First-principles data

A surface Cu atom (bonded to 9 Cu, and to P of the adsorbate; 0.3 Å above the adsorbate-free surface's top heavy atom) beside intact adsorbed P(NMe2)3 on bare Cu(111) (coverage 1.14 per nm²) was studied in r2SCAN+rVV10, where its shortest Cu–Cu bond length equals 2.55 Å, its longest Cu-Cu bond distance equals 2.72 Å and its distance from surface Cu to the bonded P atom of the adsorbate equals 2.30 Å.